Hf2TaZr3GaBi2 [Amm2]
functional: LDA
remark: doubtful: the reference from which the result counts may be unsound
mixing energy relative to Hf3Zr3GaBi2 and Ta3Zr3GaBi2 in the P-62m structure: -3.307 meV per atom